- amorphous InGaZnO4 (cooled at 3 K/ps), Ga atom (with a share of the trapped electrons; neighbours O at 1.85, 1.86 and 1.95 Å; nearest metal In at 2.62 Å; 1.54 Å from the defect) at an O vacancy (charge 0; the missing O was bonded to 2 In and 1 Ga; nearest metals Ga at 1.5 Å, In at 1.8 Å, In at 2.4 Å, Zn at 3.2 Å and Zn at 3.2 Å): DFT-r2SCAN (remark: not checked against measurements; a learned potential made the glass; with the core hole its sign may differ) Ga 1s binding energy shift without final-state effects, relative to the Ga average in the defect-free film 0.19 eV, initial-state Ga 1s core-level binding energy shift relative to the same atom in the defect-free structure 0.23 eV